DFT results

Q: What does r2SCAN give for hexagonal Re₅RuB₁₂ [P6̄2m]?
A: The magnetization M is 0.00 μB per atom.